According to HSE06 hybrid DFT, the (001) facet of LiAlH4 (I41/a) (thickness t = 13.0 Å) has an ionization potential of 7.25 eV. According to HISS, ε-FeSi (P213) has a calculated widest gap near the Fermi level of 1.987 eV and a calculated gap between filled and empty levels of 1.987 eV. As measured, FeSi (P213) has a band gap of 0.06 eV (B20, approximate value). At the HSE12s level, the (100) surface of Mg2Cd3S5 (I-4m2) (8.2 Å film) shows a calculated smallest direct gap of 3.221 eV. At the r2SCAN meta-GGA level, an ultrathin sheet of Zr3S5Te shows a lattice constant a of 12.98 Å, a lattice constant b of 22.47 Å and a height between the outermost atoms of 3.304 Å. According to HSE06 hybrid DFT, the point defect Sn_Al (6-fold site) in La3NiAl5 (P-62m) (10% Sn-doped) has a density of states within about 0.4 eV of the Fermi level of 0.404 states/eV per atom. According to DFT (PBEsol), Sc2C3N6 (C2/m) has a volume of 10.7 Å³/atom. According to r2SCAN meta-GGA, the neutral point defect Co_S in Ti3CoS6 (R-3) (cell size N_atoms = 30) has a mean outward shift of the defect site's first shell of neighbours of -0.011 Å and a largest shift of a host atom of 0.178 Å. At the HSE06 hybrid DFT level, the neutral point defect Va_Hf (site 1 of 2) in Hf3NbC4 (Cmmm) (32-atom host supercell, chemical potentials taken from the elemental phases) (remark: doubtful: it includes the strain energy of another functional's geometry) shows a formation energy of 8.29 eV. According to HSE06 hybrid DFT, YOBr (P4/nmm) has a median energy of the optical transitions of 9.432 eV. According to DFT (PBEsol), the (010) surface of SnZnGe2O6 (C2/c) (10.2 Å film) has a calculated smallest direct gap of 2.132 eV. At the PET-MAD-S 1.6 (machine-learned potential) level, Na6AsBi (P-6m2) shows a shear modulus (Hill average) of 10.03 GPa, a Young's modulus (Hill average) of 25.83 GPa, an elastic constant C11 of 38.53 GPa, an elastic constant C12 of 18.95 GPa, an elastic constant C13 of 4.78 GPa and an elastic constant C33 of 48.61 GPa. At the DFT (PBEsol) level, the neutral point defect O_i in Ta4NbMo3 (Pmmm) (cell size N_atoms = 32) shows a density of states within about 0.4 eV of the Fermi level of 0.761 states/eV per atom. At the HSE06 hybrid DFT level, the (010) facet of monoclinic Pt3Si (thickness t = 11.7 Å) shows a calculated band gap of 0.00 eV. At the DFT (PBEsol) level, Mg3RuPd2Sn3 (P-62m) shows a lowest optical phonon at the zone centre (negative if imaginary) of 85.94 cm⁻¹. At the r2SCAN meta-GGA level, the point defect Au_Pt (next to 4 Co, 4 Ni and 4 Pt) in CoPt2Ni2 (I4mm) (1 of 10 replaced) shows a substitution energy of 0.68 eV. According to DFT-LDA, Ba2CaTcO6 (I4/m) has a density of states within about 0.4 eV of the Fermi level of 0.496 states/eV per atom.